formula & space group & system & theory & remark & result \\
\hline
diamond cubic Si & Fd-3m & Sb on Si's site next to a vacancy of Si, net spin 0 μB at charge +1 and 1 μB at charge 0 & r²SCAN & the spin is unsure; other motions may carry the capture; such barriers missed their lab check, and real ones can be far lower & non-radiative electron-capture barrier by Marcus theory, starting from charge state +1 1.51 eV \\
amorphous SiO2 with 4.1 OH per nm² & - & O atom (in a molecule with no bond to the surface; bonded to P; accepting 2 H bonds from O) of intact adsorbed BuPO3H2, coverage 0.69 per nm² & HSE06 ΔSCF on r2SCAN+rVV10 geometries & not checked against measurements; one small patch, and a learned potential made the glass; the surface is metastable, as it has a lower form & core-level O 1s binding-energy shift (relative to O bonded to P in gaseous BuPO3H2) 0.43 eV \\
gas-phase reaction NI2 → NI + I & - & - & a collision-limit estimate on ωB97M-V//PBE0-D3(BJ) & not checked against measurements & log10 k∞ (s⁻¹), upper bound, 200 °C 3.0; log10 k∞ (s⁻¹), upper bound, 300 °C 5.2; log10 k∞ (s⁻¹), upper bound, 400 °C 6.7 \\
hydroxylated bixbyite In2O3(111), with 3.4 bridging OH per nm² & - & band of the In-O stretch of OH bonded to Hf and In (mixed with the skeletal bend at Hf bonded to three Cl and two O; skeletal bend at OH bonded to three In; one mode per cell) at the reacting site after the step O-H* + HfCl4 → O-HfCl3* + HCl, 1.8 nm² cell & r2SCAN+rVV10 & not checked against measurements; the product may have lower forms; less sure, as it couples to atoms that were held & IR intensity per cell from the dynamic dipole normal to the surface 2.9 km/mol \\
bare Ru(0001) & - & RuO4 adsorbed on a full inhibitor layer of trimethoxy(propyl)silane (bound by Si(nPr)(OMe)3 → SiC6H15O3* + ½ H2; 1.9 per nm²), less one molecule per cell,, 1.57 nm² cell & rev-vdW-DF2//r2SCAN+rVV10 & not checked against measurements; its electronic state is in doubt & molecular adsorption energy (negative if bound) -4.20 eV \\
amorphous InGaZnO_x (In/Ga/Zn molar ratio 1/1/2) & - & O atom (neighbours Ga at 1.80 Å (which has 4 O), Ga at 2.06 Å (6 O), In at 2.11 Å (5 O); 3.51 Å from the defect) at an O vacancy (charge 0; the missing O was bonded to 1 In, 1 Ga and 2 Zn; nearest metals Zn at 1.6 Å, Zn at 1.7 Å, In at 2.1 Å, Ga at 2.9 Å and Ga at 3.7 Å) & r²SCAN & not checked against measurements; a learned potential made the glass; includes a lasting rearrangement of the glass; with the core hole its sign may differ & O 1s binding energy shift without final-state effects, relative to the O average in the defect-free film -0.17 eV; initial-state oxygen 1s core-electron binding energy minus that of the same atom without the defect 0.25 eV \\
TaCl5 adsorbed on bare monoclinic ZrO2(-111) & - & coverage 0.75 per nm², intact & RPBE-D3//r2SCAN+rVV10 & not checked against measurements & electronic adsorption energy ΔE_ads, exothermic negative -2.68 eV \\
V_O near the SiO₂/Si₀.₇₅Ge₀.₂₅(001) interface, Si₀.₇₅Ge₀.₂₅ strained to Si & - & 0.9 Å into the Si0.75Ge0.25 from interface 1, total charge 0, reaction: Si-Si + HF → Si-F + H-Si & RPBE + transition-state theory with a kT/h prefactor & one path at one site in one model; the reactants have a lower arrangement; not checked against measurements & log10(k_forward [s⁻¹]), ZPE included, at 125 °C 3.7; log10(k_forward [s⁻¹]), ZPE included, at 400 °C 7.7 \\